{"compound": "the reaction CH3NHCH2* → CH3NHCH* + H* on Rh(111)", "method": "harmonic transition-state theory on r2SCAN+rVV10//rev-vdW-DF2", "remark": "the same calculation in rev-vdW-DF2 missed its lab check on barriers; the slab's lower magnetic state isn't used", "log10 of the forward rate constant in s⁻¹ at 200 °C": 9.9, "log10 of the forward rate constant in s⁻¹ at 300 °C": 10.4, "log10 of the forward rate constant in s⁻¹ at 400 °C": 10.8, "log10 of the reverse rate constant in s⁻¹ at 300 °C, per site at unit coverages": 7.5}
{"compound": "dissociation of adsorbed CH3CH2CH2CH2 into adsorbed CH3CH2CH2CH and H on Mo(110)", "method": "harmonic transition-state theory on RPBE//rev-vdW-DF2", "log10 of the forward rate constant in s⁻¹ at 200 °C": 8.0, "log10 of the forward rate constant in s⁻¹ at 300 °C": 9.0, "log10 of the forward rate constant in s⁻¹ at 400 °C": 9.7, "log10 of the reverse rate constant in s⁻¹ at 300 °C, per site at unit coverages": 5.5}
{"compound": "the reaction Ru(dmbd)(CO)3* → Ru(CO)3* + dmbd* on Ru(0001) precovered with 1.3 dmbd per nm²", "system": "1.59 nm² cell, dmbd: 2,3-dimethylbutadiene", "method": "harmonic transition-state theory on rev-vdW-DF2", "remark": "this method missed its lab check on clean surfaces' barriers; a ligand is bound by another atom than usual; a lower path may have been missed; only an estimate, as no saddle converged; may be too fast, as any rise to the separated fragments isn't counted", "log10 of the forward rate constant in s⁻¹ at 200 °C": 0.3, "log10 of the forward rate constant in s⁻¹ at 300 °C": 2.9, "log10 of the forward rate constant in s⁻¹ at 400 °C": 4.7}
{"compound": "the reaction TiH(CH3)Cl2* + H* → Ti(CH3)Cl2* + H2* on Al-terminated γ-TiAl(110)", "method": "harmonic transition-state theory on RPBE//rev-vdW-DF2", "remark": "the saddle is only one stage's, and another may be higher; DFT didn't follow the whole path", "log10(k_f/s⁻¹) at 200 °C, per site at unit coverages": -1.4, "log10(k_f/s⁻¹) at 300 °C, per site at unit coverages": 1.2, "log10(k_f/s⁻¹) at 400 °C, per site at unit coverages": 3.1}
{"compound": "dissociation of adsorbed CO2 into adsorbed CO and O on W(110)", "method": "harmonic transition-state theory on rev-vdW-DF2", "remark": "this method missed its lab check on barriers", "log10 of the forward rate constant in s⁻¹ at 200 °C": 11.7, "log10 of the forward rate constant in s⁻¹ at 300 °C": 12.0, "log10 of the forward rate constant in s⁻¹ at 400 °C": 12.2, "log10 of the reverse rate constant in s⁻¹ at 300 °C, per site at unit coverages": -2.2, "base-10 logarithm of the reactive sticking coefficient at 300 °C": 0.0}
{"compound": "the reaction MoO(NH2)Cl* + H* → MoO(NH2)* + HCl* on Mo/N-terminated β-Mo2N(001)", "method": "harmonic transition-state theory on rev-vdW-DF2", "remark": "this method missed its lab check on barriers; only an estimate, as no saddle converged", "log10(k_f/s⁻¹) at 200 °C, per site at unit coverages": -23.8, "log10(k_f/s⁻¹) at 300 °C, per site at unit coverages": -17.2, "log10(k_f/s⁻¹) at 400 °C, per site at unit coverages": -12.7, "log10 of the reverse rate constant in s⁻¹ at 300 °C, per site at unit coverages": -2.9}
{"compound": "dissociation of adsorbed Ir(CH2CHCH2)2 into adsorbed Ir(CH2CHCH2)(CH2CCH2) and H on Ir(111)", "method": "harmonic transition-state theory on r2SCAN+rVV10//rev-vdW-DF2", "remark": "the same calculation in rev-vdW-DF2 missed its lab check on barriers; the barrier may be far too high, as the path may not begin at the reactant's lowest pose", "log10 of the forward rate constant in s⁻¹ at 200 °C": 9.0, "log10 of the forward rate constant in s⁻¹ at 300 °C": 9.8, "log10 of the forward rate constant in s⁻¹ at 400 °C": 10.3, "log10 of the reverse rate constant in s⁻¹ at 300 °C, per site at unit coverages": 5.8}
{"compound": "reaction cod* → cyclo[CH2CH2CHCHCH2CHCHCH]* + H* on Al/Ir-terminated IrAl(110)", "system": "cod: 1,5-cyclooctadiene", "method": "harmonic transition-state theory on r2SCAN+rVV10//rev-vdW-DF2", "remark": "the same calculation in rev-vdW-DF2 missed its lab check on barriers", "log10 of the forward rate constant in s⁻¹ at 200 °C": 6.0, "log10 of the forward rate constant in s⁻¹ at 300 °C": 7.2, "log10 of the forward rate constant in s⁻¹ at 400 °C": 8.1, "log10 of the reverse rate constant in s⁻¹ at 300 °C, per site at unit coverages": 4.7, "base-10 logarithm of the reactive sticking coefficient at 300 °C": 0.0}
{"compound": "the reaction AlCpCl* → AlCl* + (Cp)* on Al/Ni-terminated NiAl(110)", "method": "harmonic transition-state theory on rev-vdW-DF2", "remark": "this method missed its lab check on barriers", "log10 of the forward rate constant in s⁻¹ at 200 °C": 8.3, "log10 of the forward rate constant in s⁻¹ at 300 °C": 8.9, "log10 of the forward rate constant in s⁻¹ at 400 °C": 9.4, "log10 of the reverse rate constant in s⁻¹ at 300 °C, per site at unit coverages": 10.8}
{"compound": "surface step AlH2(N(CH3)3)* → AlH(N(CH3)3)* + H* on the Al-terminated Al3Ti(110) surface", "method": "harmonic transition-state theory on r2SCAN+rVV10//rev-vdW-DF2", "remark": "the same calculation in rev-vdW-DF2 missed its lab check on barriers", "log10 of the forward rate constant in s⁻¹ at 200 °C": 8.5, "log10 of the forward rate constant in s⁻¹ at 300 °C": 9.4, "log10 of the forward rate constant in s⁻¹ at 400 °C": 10.0, "log10 of the reverse rate constant in s⁻¹ at 300 °C, per site at unit coverages": 10.9}
{"compound": "the reaction PF* → F* + P* on Co/Si-terminated CoSi(100)", "method": "harmonic transition-state theory on r2SCAN+rVV10//rev-vdW-DF2", "remark": "the same calculation in rev-vdW-DF2 missed its lab check on barriers; the slab's lower magnetic state isn't used", "log10 of the forward rate constant in s⁻¹ at 200 °C": 10.2, "log10 of the forward rate constant in s⁻¹ at 300 °C": 10.6, "log10 of the forward rate constant in s⁻¹ at 400 °C": 10.9, "log10 of the reverse rate constant in s⁻¹ at 300 °C, per site at unit coverages": -0.2}
{"compound": "*Al(C2H5)3Cl → *Al(C2H5)3 + *Cl on the Al/Co-terminated CoAl(110) facet", "method": "harmonic transition-state theory on r2SCAN+rVV10//rev-vdW-DF2", "remark": "the same calculation in rev-vdW-DF2 missed its lab check on barriers; the slab's lower magnetic state isn't used", "log10 of the forward rate constant in s⁻¹ at 200 °C": 12.4, "log10 of the forward rate constant in s⁻¹ at 300 °C": 12.4, "log10 of the forward rate constant in s⁻¹ at 400 °C": 12.5, "log10 of the reverse rate constant in s⁻¹ at 300 °C, per site at unit coverages": 8.6}